transition-state theory on optB88-vdW//r2SCAN+rVV10 predicts that the reaction O-H* + Hf(OiPr)4 → O-Hf(OiPr)3* + iPrOH (Hf(OiPr)4 = tetraisopropoxohafnium) on amorphous Al2O3 with 7.2 OH per 100 Å² of surface (2.22 nm² cell, gas at 10 Pa) (remark: not checked against measurements; an upper limit; one patch of a glass that a learned potential made; the slab has a lower form) has a Arrhenius activation energy of desorption of the gaseous product (250 °C) of 0.71 eV and a log10 of the rate constant of desorption of the gaseous product in s⁻¹ (250 °C) of 11.1.

a mean-field microkinetic model on RPBE//rev-vdW-DF2 (worse than guessing on published processes) gives thermal ALD of CoSi2 on Si-terminated CoSi2(111) from Co2(CO)8, then SiH3N(CH3)2 (doses: 10 Pa for 2 s then 100 Pa for 10 s, with 5 s purges) (remark: this model missed its lab check; growth from the precursor alone may be false; the model has no sink for the precursor's carbon, so any that stays limits growth; saturation is unsure, as dense layers rebuild the surface; unlimited, CVD-like growth from an endless supply of gas, off the film's composition, with solid C favoured) a net Co growth per cycle (400 °C) of 7.8 atoms/nm² and a net Si growth per cycle (400 °C) of 0.00 atoms/nm².

HSE06 ΔSCF on r2SCAN geometries gives W on Hf's site next to interstitial O in HfZrO4 in Pc (polar orthorhombic phase, Hf and Zr in alternate (001) planes, charge +2, on the O site with 2 Zr at 2.04 to 2.16 Å and 1 Hf at 2.13 Å, atom: Zr with 8 O at 2.09 to 2.32 Å, 2.1 Å from the defect) (remark: such values missed their lab check, which had only other elements) a core-level Zr 3d binding-energy shift (relative to the perfect crystal) of 0.29 eV.

HSE06 gives wurtzite GaN with Zn on 33.3% of the cation sites and Ta on 16.7% of the cation sites (stress-free, one quasi-random Ga24Zn16Ta8N48 cell, single domain) (remark: not checked against measurements) an elastic constant C11 of 279 GPa, an elastic constant C12 of 123 GPa, an elastic constant C13 of 99 GPa, an elastic constant C33 of 245 GPa and an elastic constant C44 of 73 GPa.

ωB97M-V/C-PCM//B3LYP-D4 gives the aqueous cleavage of the Si-B bond of SiH2(OH)-BH3⁻ (a cluster model of boron-doped silicon) by OH⁻ (3 further explicit waters, etchant at 1 mol/L, direct path with no adduct) (remark: this method missed its lab check; continuum solvation is poor at so high a charge) a Gibbs energy barrier at 25 °C (largest rise from the reactants or any minimum reached first) of 164.3 kJ/mol and a log10 of the Eyring rate per bond in s⁻¹ (25 °C, 1 mol/L of etchant) of -16.0.

PBEsol gives wurtzite GaN with Gd on 4.17% of the cation sites (stress-free, one quasi-random Ga46Gd2N48 cell, uniform polarization reversal through the layered hexagonal structure) (remark: not checked against measurements) a switching barrier of 434.6 meV per formula unit and an energy of the reversed state relative to the start, with the dopants left in place of 0.0 meV per formula unit.

RPBE on rescaled r2SCAN geometries predicts that a free-standing 0.99 nm diameter [100] nanowire of NbP in I41md (16 atoms per repeat, as Nb8P8) (remark: not checked against measurements) has an excess energy over the bulk crystal (0 K) of 0.803 eV/atom and an excess energy per nominal surface area (0 K) of 1.96 J/m².

r2SCAN gives a Ga atom (bonded to 4 O at 1.84 to 1.87 Å) in amorphous In-Ga-Zn-O (In:Ga:Zn = 1:1:4) (defect-free, quenched sample 4) (remark: such values missed their lab check; a learned potential made the glass) a quadrupole coupling C_Q of ⁷¹Ga of 8.1 MHz and a field-gradient asymmetry η of 0.41.

HSE06 ΔSCF on r2SCAN+rVV10 geometries predicts that a Hf atom (bonded to 4 Br) of gaseous hafnium tetrabromide (HfBr4) (isolated molecule) (remark: its lab check passed, but lacked some of these elements; less sure for a transition metal in a compound) has a core-level Hf 4f7/2 binding-energy shift (relative to Hf bonded to 4 Cl in gaseous HfCl4) of -0.39 eV.

r2SCAN + a Boltzmann size-effect model gives B2 IrAl ((110) top surface, current along [001], single crystal with fully diffuse surfaces) (remark: not checked against measurements; its bulk resistivity comes from a calculation that missed its lab check) a thin-film resistivity at 295 K (5 nm thick) of 17.5 μΩ cm, a thin-film resistivity at 295 K (10 nm thick) of 12.0 μΩ cm and a thin-film resistivity at 295 K (20 nm thick) of 8.57 μΩ cm.

rev-vdW-DF2 gives the reaction CCCCC* → CCC* + C2* on Al/Rh-terminated RhAl(110) a C-C distance in the transition state (breaking bond) of 2.25 Å, a magnitude of the transition state's imaginary frequency (rigid slab) of 278 cm-1, a net Bader charge on the adsorbate in the transition state of -2.89 e and a zero-point correction to the forward barrier of -0.06 eV.

HSE06 gives an interstitial Na atom in α-quartz SiO2 in P3_221 (net spin 1 μB at charge 0 and 0 μB at charge -1, in a metastable form at charge -1) (remark: one charge is never the lowest (negative U); one vibration describes it poorly; such barriers missed their lab check, and real ones can be far lower) a classical capture barrier from the configuration-coordinate curves (electron capture at charge 0) of 0.18 eV, a Marcus capture barrier (electron capture at charge 0) of 0.18 eV and a Marcus capture barrier (hole capture at charge -1) of 1.33 eV.